HISS predicts that the VRh$_{2}$Ga (100) surface (I4/mmm) (thickness t = 3.9 Å) has a calculated E$_{g}$ of 0.0 eV.
r²SCAN+D3(BJ) gives the SrSnF$_{6}$ (001) surface (Fm$\bar{3}$m) (thickness t = 13.1 Å) a calculated E$_{g}$ of 6.1 eV.